First-principles data

| Formula | Case | Theory | Remark | Result |
|---|---|---|---|---|
| reaction Rh(acac)(cod)* → Rh(CH3C(O)CHC(CH2)O)(cod)* + H* on Rh(111) precovered with 5.7 CO per nm² | 1.57 nm² cell, acac: acetylacetonate, cod: 1,5-cyclooctadiene | optB88-vdW//rev-vdW-DF2 | the same calculation in rev-vdW-DF2 missed its lab check on clean surfaces' barriers | forward activation barrier from the adsorbed reactant 0.60 eV; ΔE_a,app (covered − clean), with gas-phase reference states -0.33 eV |
| reaction Sc(CH3NCH2)(N(CH3)2)2* → Sc(N(CH3)2)2* + CH3NCH2* on Sc/Si-terminated ScSi(010) (axes c < a < b) | - | rev-vdW-DF2 | this method missed its lab check; further bonds break past the saddle | forward activation barrier from the adsorbed reactant 1.84 eV |
| the reaction SiF3CH3* → SiF2CH3* + F* on Pt(111) | - | rev-vdW-DF2 | this method missed its lab check | forward activation barrier from the adsorbed reactant 1.23 eV; E_a,app (from the gas-phase reactant) 0.92 eV |
| Hf(NH2)Br4*-to-Hf(HBr)(NH)Br3* step over the Hf/N-terminated HfN(100) facet | - | RPBE//rev-vdW-DF2 | - | forward activation barrier from the adsorbed reactant 1.74 eV |
| the reaction HI* → H* + I* on Si-terminated Mo3Si(110) precovered with 6.7 I per nm² | 1.35 nm² cell | optB88-vdW//rev-vdW-DF2 | the same calculation in rev-vdW-DF2 missed its lab check on clean surfaces' barriers | forward activation barrier from the adsorbed reactant 0.45 eV; reverse reaction barrier with respect to separately adsorbed products 0.57 eV |
| reaction Ru(hfac)2(CO)2* → Ru(hfac)2(CO)* + CO* on Ru(0001) precovered with 0.6 hfac per nm² | 1.59 nm² cell, hfac: hexafluoroacetylacetonate | rev-vdW-DF2 | this method missed its lab check on clean surfaces' barriers; an adsorbed state may be short-lived | forward activation barrier from the adsorbed reactant 0.24 eV |
| decomposition of adsorbed Co(PF3)4 to adsorbed Co(PF3)3 and adsorbed PF3 on Co/Si-terminated CoSi2(110) | - | RPBE//rev-vdW-DF2 | - | forward activation barrier from the adsorbed reactant 0.93 eV |
| the reaction Al(N(CH3)2)(acac)* → Al(acac)* + N(CH3)2* on Al/Cu-terminated θ-CuAl2(101) | acac: acetylacetonate | optB88-vdW//rev-vdW-DF2 | the same calculation in rev-vdW-DF2 missed its lab check | forward activation barrier from the adsorbed reactant 1.01 eV |